DFT results

According to DFT (r2SCAN), Zr3Co2RuGa3 [P-62m] has an elastic constant (C11) of 248 GPa, an elastic constant (C12) of 117 GPa, an elastic constant (C13) of 108 GPa, an elastic constant (C33) of 204 GPa and an elastic constant (C44) of 79.2 GPa.
According to DFT (r2SCAN), Co6ZnZr5 [Immm, #71] has an electrons per atom (filled shells, Zr 4d) of 3.2, a band centre from the Fermi level (filled shells, Zr 4d) of -2.46 eV, an electrons per atom (filled shells, Co 3d) of 7.8, a band centre from the Fermi level (filled shells, Co 3d) of -2.20 eV, an electrons per atom (filled shells, Zn 3d) of 10 and a band centre from the Fermi level (filled shells, Zn 3d) of -6.98 eV.
According to r²SCAN+rVV10, S42Sr17Ta10 [P1, #1] has a volume of 25.7 Å³/atom.
According to r²SCAN+U, F4NaPu [P4/mmm, #123] has a sizes of spin moments (with spin-orbit coupling, Pu) of 4.30 μB.
According to DFT (r2SCAN), Ho5S7 [C2/m, #12] has a shear modulus of 43.5 GPa, a Young's modulus of 112 GPa, a Poisson ratio of 0.28, a density of 6.49 g/cm³, a hydrostatic bulk modulus of 85.8 GPa and a universal anisotropy index of 0.42.
According to DFT (r2SCAN), Na2NpTiS4 [P2/m] has a sizes of spin moments (with spin-orbit coupling, Np) of 3.14 μB and a sizes of spin moments (with spin-orbit coupling, Ti) of 1.14 μB.
According to DFT (r2SCAN), BNiRh2 [Pnma, #62] has a field gradient Vzz (Ni) of -0.51 ×10²¹ V/m², a field gradient's asymmetry (Ni) of 0.37, a quadrupole coupling size (Ni) of 2.01 MHz, a highest NQR line (Ni) of 1.03 MHz, a field gradient Vzz (Rh) of -2.75 ×10²¹ V/m² and a field gradient's asymmetry (Rh) of 0.70.
According to DFT (r2SCAN), H2Li2Pt [Immm, #71] has a states at the Fermi level per eV per atom of its element (Pt 5d) of 0.11 and a states at the Fermi level per eV per atom of its element (H 1s) of 0.010.
According to r²SCAN+rVV10 shifted to the HSE06 gap, Tl2BiAsTe4 [P2/m] has a refractive index at long wavelengths of 5.36, an electronic permittivity of 28.8, a refractive index at 589 nm of 6.29, a birefringence at long wavelengths of 0.089, a birefringence at 589 nm of 0.752 and an onset of direct absorption at 1 per μm of 0.81 eV.
According to DFT (r2SCAN), YPd4Ga8 [I4/mmm] has a shear modulus of 48.8 GPa, a Young's modulus of 129 GPa, a Poisson ratio of 0.32, a density of 8.43 g/cm³, a hydrostatic bulk modulus of 119 GPa and a universal anisotropy index of 0.06.
At the DFT (r2SCAN) level, CaGeIr2Ti [I-4m2, #119] shows a resistivity times mean free path along worst axis of 15.6 ×10⁻¹⁶ Ω m².
According to r²SCAN+rVV10 shifted to the HSE06 gap, C30H36Cl4Mn2N6 [P-1, #2] has an onset of direct absorption at 1 per μm of 3.79 eV, a computed onset above band gap of 0.20 eV, an onset of direct absorption at 10 per μm of 5.69 eV, a direct absorption at 589 nm of 0.00 per μm and an efficiency of an ideal solar cell 0.5 μm thick by direct absorption of 0.3 %.
According to DFT (r2SCAN), As3Fe2Te [Pm, #6] has a nearest neighbours (Fe–As) of 2.32 Å and a nearest neighbours (Fe–Te) of 2.48 Å.
According to r²SCAN+U, AcWO4 [C2/c] has an electron mass (at 5° from c) of 0.86 m_e, an electron mass (at 5° from the normal to the bc plane) of 2.0 m_e and an electron mass (along b) of 2.6 m_e.
According to DFT (r2SCAN), H6LiTa2 [C2/m, #12] has a mean Bader basin volume (Li) of 3.4 Å³, a mean Bader basin volume (Ta) of 13.7 Å³ and a mean Bader basin volume (H) of 6.3 Å³.
At the r²SCAN+rVV10 level, NaPaPdTe3 [Cmcm, #63] shows a mean electron mass of 17.00 m_e.
According to DFT (r2SCAN), N8Na4PaU3 [R-3m, #166] has a nearest neighbours (U–N) of 2.28 Å, a nearest neighbours (Pa–N) of 2.30 Å and a nearest neighbours (Na–N) of 2.69 Å.
At the DFT (r2SCAN) level, AuGa3Ge2La3 [P-62m, #189] shows an electrons per atom (filled shells, Ga 4s) of 1.2, a band centre from the Fermi level (filled shells, Ga 4s) of -6.24 eV, an electrons per atom (filled shells, Ga 4p) of 2.0, a band centre from the Fermi level (filled shells, Ga 4p) of -3.07 eV, an electrons per atom (filled shells, Ge 4s) of 1.3 and a band centre from the Fermi level (filled shells, Ge 4s) of -8.37 eV.
According to DFT (r2SCAN), CrMnSe4V [Cm, #8] has a mean Bader basin volume (Mn) of 11.6 Å³, a mean Bader basin volume (Cr) of 11.2 Å³, a mean Bader basin volume (V) of 11.1 Å³ and a mean Bader basin volume (Se) of 27.0 Å³.
At the r²SCAN+rVV10 level, Ga2I4InTl [P2/m, #10] shows a nearest neighbours (Ga–I) of 3.26 Å, a nearest neighbours (In–I) of 3.43 Å and a nearest neighbours (Tl–I) of 3.45 Å.
At the r²SCAN+rVV10 level, HI2Na [Pnma, #62] shows an energy above hull of 38 meV/atom, a cohesive energy of 2.29 eV/atom, a density of 3.74 g/cm³ and a formation energy with spin-orbit coupling of -0.686 eV/atom.
At the DFT (r2SCAN) level, cryolite-type CuF6Na3 [P21/c, #14] shows a mean Bader charge (Na) of 0.91 e, a mean Bader charge (Cu) of 1.75 e and a mean Bader charge (F) of -0.75 e.
According to DFT (r2SCAN), AgInMn2S4 [I-42m, #121] has an energy of formation of -0.84 eV/atom.
At the DFT (r2SCAN) level, HfMoSn4 [I4/mcm] shows an interband ε2 (3 eV) of 18 and an interband ε2 (5 eV) of 13.
According to r²SCAN+U, CoNa3O3 [P-1, #2] has a gap slope with pressure of -6.2 meV/GPa, a computed gap slope with log volume of 0.35 eV, a computed least direct gap slope with log volume of 0.30 eV, a log moment slope with log volume of 0.02 and a hydrostatic bulk modulus of 56.4 GPa.
At the DFT (r2SCAN) level, Y2RhIr [P4/mmm] shows a plasma frequency of 4.64 eV, a rms Fermi velocity of 5.83 ×10⁵ m/s, a resistivity times mean free path of 14.7 ×10⁻¹⁶ Ω m², a lowest plasma frequency of 4.45 eV, a highest plasma frequency of 4.74 eV and a resistivity times mean free path along best axis of 13.7 ×10⁻¹⁶ Ω m².
At the DFT (r2SCAN) level, F6NaTlZn2 [P4/mmm, #123] shows a mean electron mass of 0.61 m_e.
According to DFT (r2SCAN), Rh3Sc2Sn2 [R3m, #160] (remark: metallic, and in good metals electrons carry most of the heat) has a bulk over shear modulus of 2.04, a longitudinal sound speed of 5.34 km/s, a transverse sound speed of 2.91 km/s, a mean sound speed of 3.24 km/s, a Debye temperature of 367 K and a minimum lattice thermal conductivity of 0.90 W/(m K).
At the r²SCAN+rVV10 level, ordered LaTe0.25S0.75 [P63/mmc, #194] shows a nearest neighbours (La–S) of 2.91 Å and a nearest neighbours (La–Te) of 3.27 Å.
According to hybrid DFT (HSE06), F8NaRe [P4/nmm, #129] has a computed band gap of 3.56 eV.
At the r²SCAN+U+rVV10 level, Mn2O6Pd [P-31m, #162] shows a mean electron mass of 1.50 m_e.
According to DFT (r2SCAN), BaFeSi3 [I4mm] has an interband ε2 (0.5 eV) of 78, an interband ε2 (0.75 eV) of 47, an interband ε2 (1 eV) of 32, an interband ε2 (1.25 eV) of 19, an interband ε2 (1.5 eV) of 17 and an interband ε2 (2 eV) of 14.